Relaxed structures from a DFT study of La on Hf's site next to Y on Zr's site in HfZrO4 (Pc)

They can include metastable forms and reference structures, such as a clean host or a free molecule. Learned potentials proposed many of the starting structures, and made any amorphous part.

A periodic cell (Hf23LaO96YZr23), relaxed in HSE06:
144
Lattice="-5.2703 -10.0914 5.0721 -5.2277 5.0457 -10.1443 5.2845 -5.0457 -10.1443" pbc="T T T"
Zr -0.036 -1.105 -17.967
O -1.477 -4.946 -16.565
O -1.243 0.077 -16.449
O -1.058 -1.31 -16.077
Hf -2.443 -6.238 -15.202
La 0.051 -3.654 -15.182
Hf -2.852 -1.349 -14.915
O -3.911 -5.271 -13.995
O -1.219 -5.045 -13.913
O -1.27 0.238 -13.922
O -3.911 -0.035 -13.85
O -4.321 -2.565 -13.718
O -1.638 -2.275 -13.623
O -4.544 -7.947 -13.413
O -1.915 -7.289 -13.402
O 0.835 -2.784 -13.136
Zr -2.754 -8.916 -12.667
Zr -5.383 -6.246 -12.676
Zr -0.118 -6.247 -12.656
Y -2.729 -3.9 -12.624
Zr 2.512 -3.852 -12.64
Zr -0.152 -1.111 -12.637
Zr -2.744 1.254 -12.64
O -4.013 -10.277 -11.443
O -1.361 -9.905 -11.423
O 1.272 -5.25 -11.372
O 3.896 -4.853 -11.394
O -4.013 -0.181 -11.387
O -1.387 0.195 -11.375
O -4.05 -5.285 -11.347
O -1.302 -4.924 -11.322
O -5.997 -7.337 -10.889
O -0.707 -7.277 -10.859
O -5.965 -2.224 -10.937
O -0.737 -2.198 -10.867
O -3.319 -7.922 -10.834
O -3.381 -2.82 -10.763
O -3.321 2.196 -10.829
O 1.97 -2.898 -10.73
Hf -2.39 -11.24 -10.155
Hf 0.203 -8.931 -10.17
Hf 2.82 -6.223 -10.15
Hf 0.188 -3.885 -10.151
Hf -5.025 -8.924 -10.089
Hf -2.419 -6.231 -10.116
Hf -5.053 -3.871 -10.108
Hf -2.449 -1.166 -10.104
Hf -5.065 1.169 -10.14
O -3.824 -10.282 -8.876
O -1.186 -9.881 -8.878
O -3.802 -5.227 -8.85
O -6.433 -4.879 -8.884
O 4.044 -4.811 -8.898
O -3.823 -0.157 -8.882
O -6.44 0.16 -8.91
O -1.177 0.189 -8.861
O 1.433 -5.24 -8.845
O -1.183 -4.853 -8.838
O -1.884 -12.268 -8.366
O 0.717 -7.917 -8.369
O 3.392 -7.238 -8.377
O -7.152 -2.204 -8.392
O -4.535 -7.922 -8.312
O -7.167 -7.176 -8.315
O -1.916 -7.214 -8.314
O -4.555 -2.889 -8.279
O 0.698 -2.884 -8.295
O -1.918 -2.154 -8.3
O -4.567 2.158 -8.288
Zr 2.466 -8.942 -7.703
Zr -0.152 -11.286 -7.636
Zr -2.757 -8.906 -7.59
Zr -5.375 -6.206 -7.603
Zr -0.142 -6.232 -7.599
Zr -8.01 -3.865 -7.623
Zr -2.765 -3.852 -7.579
Zr 2.399 -3.822 -7.619
Zr -5.393 -1.177 -7.573
Zr -0.156 -1.155 -7.585
Zr -2.756 1.178 -7.596
O 1.195 -10.297 -6.383
O -9.259 -5.229 -6.356
O -3.95 -0.245 -6.372
O -4.012 -10.271 -6.308
O -1.404 -9.914 -6.334
O -4.01 -5.237 -6.323
O 1.214 -5.23 -6.28
O -6.624 -4.856 -6.348
O -1.39 -4.855 -6.313
O -1.37 0.226 -6.322
O 1.968 -7.992 -5.891
O -3.268 2.296 -5.889
O -0.719 -12.269 -5.805
O -3.328 -7.907 -5.783
O -0.7 -7.253 -5.83
O -5.952 -7.242 -5.812
O -8.594 -2.871 -5.811
O 1.907 -2.871 -5.804
O -5.972 -2.2 -5.792
O -0.723 -2.146 -5.784
O -3.316 -2.877 -5.742
Hf 0.19 -13.931 -5.118
Hf -2.453 -11.269 -5.053
Hf 0.175 -8.978 -5.125
Hf -5.063 -8.91 -5.05
Hf -7.656 -6.215 -5.095
Hf -2.435 -6.223 -5.074
Hf -5.066 -3.866 -5.072
Hf 0.139 -3.81 -5.06
Hf -2.483 -1.128 -5.057
O -9.073 -5.225 -3.863
O -3.831 -10.282 -3.791
O -1.201 -9.874 -3.794
O -3.828 -5.25 -3.813
O -6.451 -4.878 -3.819
O -1.232 -4.842 -3.803
O -1.194 0.195 -3.807
O -3.804 -0.168 -3.744
O -4.531 -7.922 -3.261
O -7.161 -7.228 -3.298
O -1.883 -7.236 -3.278
O -4.561 -2.894 -3.255
O 0.712 -2.792 -3.276
O -1.944 -12.247 -3.234
O -1.927 -2.165 -3.241
Zr -2.796 -3.853 -2.552
Zr -2.773 -8.92 -2.524
Zr -5.4 -6.229 -2.546
Zr -0.2 -6.178 -2.516
Zr -0.16 -1.148 -2.534
O -4.03 -10.283 -1.258
O -1.411 -9.943 -1.255
O -4.018 -5.235 -1.287
O -1.403 -4.845 -1.267
O -3.341 -7.917 -0.733
O -5.928 -7.199 -0.711
O -3.342 -2.867 -0.722
O -0.698 -2.157 -0.69
Hf -2.46 -11.271 0.002
Hf -5.082 -8.91 0.003
Hf -2.45 -6.24 -0.019
O -3.827 -10.252 1.247
O -3.856 -5.265 1.221
O -4.558 -7.926 1.818

A periodic cell (Hf23LaO96YZr23, charge -2), relaxed in HSE06:
144
Lattice="-5.2703 -10.0914 5.0721 -5.2277 5.0457 -10.1443 5.2845 -5.0457 -10.1443" pbc="T T T"
Zr -0.133 -1.138 -17.823
O -1.495 -4.993 -16.54
O -1.375 0.334 -16.512
O -0.791 -1.989 -16.151
Hf -2.411 -1.102 -15.266
Hf -2.448 -6.26 -15.173
La 0.112 -3.769 -15.159
O -3.895 -5.307 -13.986
O -3.796 -0.159 -13.952
O -1.191 0.256 -13.968
O -1.227 -5.081 -13.868
O -1.713 -2.165 -13.62
O -4.555 -2.813 -13.466
O -4.553 -7.945 -13.39
O -1.896 -7.334 -13.405
O 0.826 -2.831 -13.093
Zr -2.764 -8.943 -12.668
Zr -5.365 -6.21 -12.673
Zr -0.149 -1.141 -12.662
Zr -2.755 1.194 -12.683
Zr -0.111 -6.273 -12.627
Zr 2.532 -3.867 -12.625
Y -2.717 -3.848 -12.646
O -4.023 -10.267 -11.42
O -1.364 -9.914 -11.413
O 1.274 -5.249 -11.365
O 3.912 -4.87 -11.404
O -4.001 -0.185 -11.418
O -1.378 0.187 -11.406
O -4.023 -5.262 -11.349
O -1.3 -4.923 -11.311
O -5.946 -2.189 -10.876
O -0.73 -2.197 -10.865
O -3.315 2.181 -10.864
O -3.31 -7.912 -10.849
O -0.702 -7.281 -10.835
O -5.929 -7.191 -10.815
O 1.995 -2.913 -10.709
O -3.358 -2.827 -10.719
Hf -5.06 -8.901 -10.164
Hf 2.818 -6.223 -10.158
Hf -2.399 -11.249 -10.146
Hf 0.215 -8.938 -10.147
Hf -2.429 -6.221 -10.12
Hf -5.05 -3.868 -10.118
Hf 0.196 -3.882 -10.141
Hf -2.437 -1.165 -10.109
Hf -5.059 1.171 -10.144
O -3.823 -10.288 -8.883
O -1.179 -9.894 -8.871
O 1.427 -5.242 -8.865
O -6.435 -4.867 -8.871
O 4.041 -4.838 -8.914
O -3.83 -0.169 -8.899
O -6.434 0.177 -8.885
O -1.179 0.18 -8.874
O -3.806 -5.231 -8.846
O -1.189 -4.851 -8.832
O -1.884 -12.275 -8.352
O 3.331 -7.235 -8.409
O -7.158 -2.205 -8.368
O -4.537 -7.926 -8.32
O 0.705 -7.922 -8.345
O -7.177 -7.194 -8.313
O -1.921 -7.218 -8.309
O -4.562 -2.9 -8.26
O 0.68 -2.867 -8.307
O -1.929 -2.147 -8.286
O -4.538 2.184 -8.344
Zr -0.141 -11.274 -7.604
Zr -2.771 -8.917 -7.601
Zr 2.472 -8.908 -7.613
Zr -5.388 -6.23 -7.608
Zr -0.145 -6.23 -7.599
Zr -8.013 -3.874 -7.611
Zr -2.768 -3.854 -7.578
Zr 2.463 -3.831 -7.634
Zr -5.404 -1.19 -7.579
Zr -0.141 -1.168 -7.583
Zr -2.764 1.176 -7.607
O -3.915 -0.297 -6.387
O -4.011 -10.282 -6.31
O 1.187 -10.259 -6.35
O -1.41 -9.914 -6.334
O -9.265 -5.245 -6.344
O -4.019 -5.25 -6.32
O 1.222 -5.205 -6.34
O -6.643 -4.872 -6.333
O -1.391 -4.858 -6.315
O -1.354 0.221 -6.324
O -3.205 2.269 -5.895
O -0.706 -12.281 -5.792
O -3.332 -7.913 -5.781
O 1.921 -7.889 -5.813
O -5.951 -7.246 -5.803
O -0.719 -7.236 -5.805
O -8.597 -2.88 -5.803
O 1.91 -2.836 -5.789
O -5.958 -2.218 -5.783
O -0.703 -2.17 -5.778
O -3.303 -2.905 -5.724
Hf 0.193 -13.964 -5.084
Hf -5.065 -8.919 -5.061
Hf 0.187 -8.917 -5.069
Hf -7.681 -6.233 -5.077
Hf -2.44 -6.224 -5.07
Hf -5.068 -3.881 -5.061
Hf 0.181 -3.857 -5.069
Hf -2.447 -1.158 -5.064
Hf -2.441 -11.261 -5.048
O -3.834 -10.279 -3.794
O -1.224 -9.881 -3.802
O -3.82 -5.252 -3.801
O -9.072 -5.225 -3.838
O -6.44 -4.902 -3.811
O -1.193 -4.867 -3.808
O -1.17 0.174 -3.805
O -3.743 -0.242 -3.701
O -4.548 -7.931 -3.259
O -7.148 -7.242 -3.295
O -1.947 -7.206 -3.253
O 0.713 -2.866 -3.266
O -1.928 -12.221 -3.216
O -4.555 -2.914 -3.243
O -1.897 -2.199 -3.25
Zr -2.772 -8.91 -2.529
Zr -5.394 -6.238 -2.534
Zr -0.15 -6.227 -2.541
Zr -2.774 -3.872 -2.543
Zr -0.146 -1.184 -2.538
O -4.021 -10.271 -1.257
O -1.4 -9.891 -1.259
O -4.014 -5.242 -1.266
O -1.402 -4.851 -1.26
O -3.331 -7.911 -0.716
O -5.907 -7.194 -0.695
O -3.355 -2.863 -0.739
O -0.712 -2.183 -0.724
Hf -2.444 -11.261 -0.002
Hf -5.074 -8.909 0.007
Hf -2.439 -6.225 -0.003
O -3.826 -10.268 1.261
O -3.834 -5.24 1.261
O -4.557 -7.923 1.828

A periodic cell (Hf23LaO96YZr23), relaxed in DD-r2SCAN (20.5% exact exchange):
144
Lattice="-5.2573 -10.0683 5.0593 -5.2122 5.0342 -10.1186 5.2723 -5.0342 -10.1186" pbc="T T T"
Zr -0.038 -1.108 -17.924
O -1.47 -4.943 -16.528
O -1.241 0.055 -16.406
O -1.027 -1.325 -16.014
Hf -2.438 -6.225 -15.165
La 0.041 -3.634 -15.155
Hf -2.837 -1.34 -14.883
O -3.906 -5.267 -13.962
O -1.222 -5.027 -13.887
O -1.276 0.241 -13.895
O -3.905 -0.042 -13.82
O -4.314 -2.568 -13.682
O -1.643 -2.26 -13.576
O -4.538 -7.942 -13.371
O -1.918 -7.261 -13.356
O 0.817 -2.798 -13.083
Zr -2.744 -8.9 -12.638
Zr -5.369 -6.236 -12.645
Zr -0.117 -6.229 -12.63
Y -2.725 -3.893 -12.594
Zr 2.505 -3.85 -12.61
Zr -0.15 -1.111 -12.604
Zr -2.738 1.247 -12.609
O -3.997 -10.261 -11.417
O -1.35 -9.881 -11.395
O 3.893 -4.841 -11.365
O -3.994 -0.189 -11.359
O -4.035 -5.281 -11.319
O 1.276 -5.245 -11.344
O -1.293 -4.912 -11.298
O -1.376 0.196 -11.348
O -5.982 -7.327 -10.855
O -5.947 -2.22 -10.9
O -3.309 -7.913 -10.793
O -0.702 -7.258 -10.819
O -0.731 -2.189 -10.821
O -3.309 2.182 -10.785
O 1.97 -2.899 -10.689
O -3.369 -2.823 -10.721
Hf -2.384 -11.214 -10.13
Hf -5.014 -8.913 -10.064
Hf 0.201 -8.915 -10.145
Hf -2.414 -6.217 -10.095
Hf 2.81 -6.209 -10.124
Hf -5.043 -3.87 -10.083
Hf 0.188 -3.879 -10.128
Hf -2.444 -1.164 -10.079
Hf -5.053 1.161 -10.115
O -3.824 -10.275 -8.858
O -1.191 -9.853 -8.86
O -6.424 -4.868 -8.865
O 4.024 -4.792 -8.875
O -3.823 -0.168 -8.863
O -6.432 0.164 -8.893
O -3.8 -5.227 -8.832
O 1.422 -5.237 -8.827
O -1.189 -4.837 -8.823
O -1.183 0.192 -8.843
O -7.14 -2.194 -8.365
O -1.891 -12.231 -8.333
O -4.534 -7.923 -8.282
O 0.704 -7.913 -8.338
O -7.157 -7.152 -8.284
O -1.922 -7.19 -8.285
O 3.371 -7.21 -8.342
O 0.688 -2.892 -8.264
O -1.923 -2.14 -8.267
O -4.553 -2.899 -8.248
O -4.569 2.134 -8.247
Zr 2.457 -8.926 -7.685
Zr -0.152 -11.262 -7.617
Zr -2.75 -8.891 -7.573
Zr -5.36 -6.196 -7.584
Zr -0.144 -6.218 -7.583
Zr -7.988 -3.862 -7.605
Zr -2.758 -3.848 -7.563
Zr 2.395 -3.821 -7.599
Zr -5.38 -1.177 -7.556
Zr -0.155 -1.155 -7.567
Zr -2.748 1.169 -7.578
O 1.196 -10.278 -6.366
O -3.934 -0.252 -6.357
O -3.994 -10.254 -6.291
O -1.395 -9.892 -6.32
O -9.226 -5.225 -6.34
O -3.992 -5.232 -6.308
O 1.215 -5.225 -6.266
O -6.6 -4.845 -6.333
O -1.38 -4.843 -6.3
O -1.359 0.226 -6.307
O 1.973 -7.98 -5.866
O -3.246 2.279 -5.859
O -0.714 -12.239 -5.776
O -3.318 -7.896 -5.758
O -5.934 -7.226 -5.785
O -0.697 -7.237 -5.808
O -8.57 -2.872 -5.785
O 1.904 -2.874 -5.776
O -5.955 -2.196 -5.766
O -0.718 -2.139 -5.756
O -3.304 -2.878 -5.714
Hf 0.187 -13.904 -5.105
Hf 0.174 -8.959 -5.112
Hf -7.638 -6.201 -5.084
Hf -2.431 -6.209 -5.064
Hf -5.054 -3.863 -5.06
Hf -2.447 -11.244 -5.041
Hf -5.051 -8.895 -5.038
Hf 0.136 -3.807 -5.048
Hf -2.479 -1.126 -5.045
O -9.057 -5.222 -3.859
O -3.829 -10.268 -3.784
O -1.205 -9.846 -3.788
O -3.826 -5.249 -3.807
O -6.443 -4.861 -3.813
O -1.237 -4.829 -3.798
O -1.2 0.199 -3.8
O -3.803 -0.178 -3.739
O -7.154 -7.202 -3.279
O -1.889 -7.213 -3.263
O 0.698 -2.8 -3.254
O -1.95 -12.21 -3.216
O -4.53 -7.918 -3.243
O -4.559 -2.901 -3.236
O -1.931 -2.151 -3.218
Zr -2.766 -8.904 -2.517
Zr -5.387 -6.217 -2.541
Zr -0.2 -6.168 -2.512
Zr -2.79 -3.849 -2.546
Zr -0.16 -1.146 -2.528
O -4.014 -10.267 -1.255
O -1.402 -9.922 -1.251
O -4.001 -5.23 -1.284
O -1.393 -4.831 -1.265
O -3.331 -7.907 -0.718
O -5.907 -7.179 -0.694
O -3.329 -2.869 -0.704
O -0.691 -2.147 -0.666
Hf -2.457 -11.248 0.001
Hf -5.071 -8.895 0.003
Hf -2.447 -6.226 -0.021
O -3.828 -10.24 1.241
O -3.857 -5.264 1.215
O -4.558 -7.924 1.825

A periodic cell (Hf23LaO96YZr23, charge -2), relaxed in DD-r2SCAN (20.5% exact exchange):
144
Lattice="-5.2573 -10.0683 5.0593 -5.2122 5.0342 -10.1186 5.2723 -5.0342 -10.1186" pbc="T T T"
Zr -0.131 -1.129 -17.78
O -1.485 -4.979 -16.5
O -1.361 0.344 -16.474
O -0.781 -1.967 -16.097
Hf -2.405 -1.092 -15.228
Hf -2.441 -6.241 -15.135
La 0.112 -3.754 -15.122
O -3.889 -5.298 -13.951
O -3.793 -0.164 -13.918
O -1.196 0.266 -13.937
O -1.229 -5.063 -13.836
O -1.714 -2.148 -13.579
O -1.897 -7.303 -13.358
O -4.552 -2.816 -13.42
O -4.547 -7.936 -13.345
O 0.81 -2.84 -13.032
Zr -2.746 1.192 -12.65
Zr -2.753 -8.922 -12.637
Zr -0.109 -6.253 -12.597
Zr -5.348 -6.193 -12.639
Zr 2.529 -3.859 -12.591
Y -2.707 -3.835 -12.613
Zr -0.146 -1.133 -12.627
O -4.001 -10.246 -11.391
O -1.35 -9.884 -11.383
O 3.912 -4.854 -11.375
O -3.981 -0.187 -11.387
O -1.365 0.193 -11.377
O -4.004 -5.251 -11.319
O 1.281 -5.238 -11.336
O -1.289 -4.906 -11.284
O -3.297 -7.897 -10.807
O -0.695 -7.257 -10.792
O -5.907 -7.168 -10.77
O -5.926 -2.177 -10.835
O -0.725 -2.183 -10.82
O -3.302 2.173 -10.821
O 1.997 -2.909 -10.662
O -3.343 -2.825 -10.675
Hf -2.392 -11.216 -10.121
Hf -5.046 -8.882 -10.138
Hf 0.214 -8.917 -10.121
Hf -2.422 -6.202 -10.095
Hf 2.811 -6.205 -10.132
Hf -5.038 -3.86 -10.092
Hf 0.196 -3.871 -10.117
Hf -2.432 -1.157 -10.082
Hf -5.046 1.169 -10.117
O -3.822 -10.273 -8.863
O -1.184 -9.861 -8.851
O -6.426 -4.847 -8.851
O 4.022 -4.816 -8.896
O -3.829 -0.175 -8.877
O -6.427 0.188 -8.865
O -1.184 0.19 -8.855
O -3.804 -5.225 -8.827
O 1.414 -5.235 -8.846
O -1.194 -4.83 -8.814
O 3.314 -7.203 -8.374
O -1.89 -12.232 -8.318
O -4.533 -7.919 -8.286
O 0.695 -7.913 -8.313
O -7.167 -7.164 -8.279
O -1.925 -7.188 -8.277
O 0.668 -2.869 -8.274
O -7.147 -2.187 -8.338
O -1.933 -2.127 -8.251
O -4.535 2.17 -8.307
O -4.558 -2.903 -8.228
Zr -0.139 -11.244 -7.585
Zr -2.762 -8.896 -7.581
Zr 2.465 -8.887 -7.594
Zr -5.373 -6.213 -7.589
Zr -0.144 -6.211 -7.581
Zr -7.99 -3.864 -7.592
Zr -2.759 -3.844 -7.56
Zr 2.457 -3.82 -7.619
Zr -5.389 -1.184 -7.561
Zr -0.139 -1.161 -7.564
Zr -2.756 1.174 -7.588
O -3.896 -0.3 -6.37
O -3.992 -10.261 -6.293
O 1.192 -10.238 -6.331
O -1.397 -9.885 -6.317
O -9.232 -5.235 -6.328
O -4 -5.239 -6.304
O 1.227 -5.193 -6.325
O -6.617 -4.855 -6.317
O -1.379 -4.84 -6.3
O -1.341 0.227 -6.307
O -3.186 2.261 -5.866
O -0.701 -12.246 -5.763
O -3.319 -7.898 -5.752
O 1.922 -7.872 -5.785
O -5.931 -7.223 -5.774
O -0.713 -7.213 -5.777
O -8.57 -2.876 -5.775
O 1.909 -2.832 -5.761
O -5.94 -2.207 -5.755
O -3.289 -2.901 -5.694
O -0.697 -2.158 -5.749
Hf 0.192 -13.931 -5.071
Hf 0.187 -8.896 -5.055
Hf -7.661 -6.214 -5.065
Hf -2.434 -6.205 -5.058
Hf 0.18 -3.847 -5.056
Hf -2.434 -11.23 -5.034
Hf -5.052 -8.898 -5.047
Hf -5.055 -3.872 -5.049
Hf -2.441 -1.152 -5.05
O -3.832 -10.26 -3.787
O -1.227 -9.849 -3.796
O -9.055 -5.218 -3.832
O -3.819 -5.246 -3.795
O -6.431 -4.88 -3.804
O -1.198 -4.846 -3.802
O -1.175 0.184 -3.797
O -3.739 -0.248 -3.693
O -7.138 -7.211 -3.275
O -1.931 -12.178 -3.194
O -4.546 -7.922 -3.239
O -1.95 -7.175 -3.233
O -4.551 -2.917 -3.224
O 0.703 -2.869 -3.246
O -1.898 -2.182 -3.228
Zr -2.764 -8.888 -2.522
Zr -5.379 -6.22 -2.528
Zr -0.15 -6.208 -2.535
Zr -2.767 -3.863 -2.538
Zr -0.144 -1.177 -2.531
O -4.003 -10.249 -1.253
O -1.389 -9.863 -1.255
O -3.995 -5.231 -1.263
O -1.39 -4.833 -1.257
O -3.319 -7.895 -0.7
O -5.886 -7.168 -0.676
O -3.343 -2.859 -0.723
O -0.706 -2.17 -0.705
Hf -2.44 -11.231 -0.002
Hf -5.063 -8.888 0.007
Hf -2.434 -6.206 -0.004
O -3.825 -10.249 1.255
O -3.834 -5.234 1.255
O -4.556 -7.914 1.836

A periodic cell (Hf23LaO96YZr23), relaxed in r2SCAN:
144
Lattice="-5.2808 -10.1022 5.078 -5.2348 5.0511 -10.1561 5.2962 -5.0511 -10.1561" pbc="T T T"
Zr -0.04 -1.11 -17.99
O -1.479 -4.959 -16.587
O -1.244 0.072 -16.463
O -1.036 -1.338 -16.07
Hf -2.448 -6.245 -15.224
La 0.046 -3.648 -15.212
Hf -2.851 -1.35 -14.938
O -3.918 -5.288 -14.014
O -1.223 -5.041 -13.938
O -3.917 -0.044 -13.87
O -1.274 0.248 -13.943
O -4.336 -2.581 -13.733
O -1.655 -2.266 -13.621
O -4.561 -7.972 -13.422
O -1.931 -7.281 -13.404
O 0.818 -2.809 -13.131
Zr -2.755 -8.932 -12.688
Zr -5.391 -6.257 -12.696
Zr -0.116 -6.251 -12.679
Zr 2.518 -3.862 -12.659
Zr -0.15 -1.111 -12.651
Zr -2.747 1.252 -12.657
Y -2.739 -3.909 -12.642
O -4.013 -10.297 -11.454
O -1.357 -9.913 -11.434
O -4.056 -5.298 -11.359
O 1.279 -5.263 -11.384
O 3.908 -4.856 -11.405
O -4.014 -0.191 -11.397
O -1.385 0.196 -11.385
O -1.302 -4.927 -11.337
O -6.009 -7.357 -10.893
O -0.704 -7.284 -10.857
O -5.972 -2.231 -10.939
O -0.733 -2.198 -10.857
O -3.322 -7.936 -10.832
O -3.382 -2.831 -10.759
O -3.323 2.192 -10.822
O 1.977 -2.905 -10.727
Hf -2.393 -11.251 -10.17
Hf 0.204 -8.945 -10.186
Hf 2.825 -6.23 -10.165
Hf 0.19 -3.893 -10.168
Hf -5.073 1.165 -10.155
Hf -5.032 -8.943 -10.104
Hf -2.422 -6.239 -10.134
Hf -5.063 -3.883 -10.123
Hf -2.452 -1.168 -10.119
O -3.834 -10.311 -8.888
O -1.191 -9.884 -8.893
O 1.432 -5.258 -8.86
O -3.811 -5.246 -8.865
O -6.447 -4.881 -8.898
O -1.189 -4.85 -8.854
O 4.044 -4.804 -8.909
O -3.834 -0.17 -8.895
O -6.454 0.166 -8.926
O -1.183 0.195 -8.876
O -1.903 -12.27 -8.365
O 0.704 -7.943 -8.37
O 3.382 -7.232 -8.375
O -7.176 -2.2 -8.397
O -4.557 -7.95 -8.312
O -7.193 -7.173 -8.315
O -1.933 -7.212 -8.317
O -4.576 -2.91 -8.28
O 0.688 -2.903 -8.296
O -1.935 -2.145 -8.297
O -4.592 2.14 -8.277
Zr 2.47 -8.955 -7.718
Zr -0.152 -11.3 -7.649
Zr -2.76 -8.921 -7.603
Zr -5.382 -6.217 -7.615
Zr -0.142 -6.24 -7.613
Zr -8.022 -3.875 -7.635
Zr -2.769 -3.861 -7.593
Zr 2.406 -3.833 -7.63
Zr -5.402 -1.181 -7.586
Zr -0.154 -1.158 -7.598
Zr -2.759 1.174 -7.61
O 1.2 -10.316 -6.388
O -9.27 -5.244 -6.361
O -6.631 -4.86 -6.353
O -3.953 -0.256 -6.377
O -4.014 -10.289 -6.31
O -1.403 -9.926 -6.34
O -4.013 -5.25 -6.329
O 1.218 -5.243 -6.287
O -1.389 -4.859 -6.32
O -1.368 0.227 -6.327
O 1.977 -8.006 -5.89
O -3.26 2.287 -5.878
O -0.717 -12.283 -5.796
O -3.332 -7.919 -5.776
O -5.961 -7.253 -5.804
O -0.702 -7.265 -5.829
O -8.607 -2.88 -5.804
O 1.912 -2.88 -5.797
O -5.982 -2.205 -5.784
O -0.721 -2.15 -5.776
O -3.318 -2.885 -5.732
Hf 0.19 -13.952 -5.126
Hf -2.457 -11.283 -5.062
Hf 0.175 -8.992 -5.136
Hf -5.071 -8.925 -5.059
Hf -7.67 -6.222 -5.105
Hf -2.44 -6.23 -5.085
Hf -5.075 -3.875 -5.082
Hf 0.14 -3.82 -5.07
Hf -2.488 -1.13 -5.067
O -9.093 -5.243 -3.873
O -3.841 -10.305 -3.797
O -1.204 -9.875 -3.801
O -3.839 -5.269 -3.821
O -6.468 -4.874 -3.827
O -1.237 -4.842 -3.812
O -3.816 -0.18 -3.754
O -1.202 0.202 -3.816
O -4.554 -7.947 -3.255
O -7.189 -7.224 -3.291
O -1.901 -7.234 -3.275
O 0.697 -2.811 -3.268
O -1.961 -12.248 -3.228
O -4.584 -2.913 -3.249
O -1.945 -2.155 -3.23
Zr -5.409 -6.237 -2.553
Zr -2.801 -3.861 -2.559
Zr -2.777 -8.934 -2.529
Zr -0.2 -6.188 -2.523
Zr -0.16 -1.149 -2.541
O -4.035 -10.302 -1.256
O -1.411 -9.956 -1.253
O -4.021 -5.248 -1.286
O -1.402 -4.846 -1.266
O -3.346 -7.93 -0.719
O -5.934 -7.206 -0.694
O -3.345 -2.876 -0.706
O -0.695 -2.158 -0.669
Hf -2.468 -11.285 -0.002
Hf -5.093 -8.924 0
Hf -2.456 -6.247 -0.024
O -3.84 -10.277 1.245
O -3.87 -5.286 1.218
O -4.583 -7.953 1.831
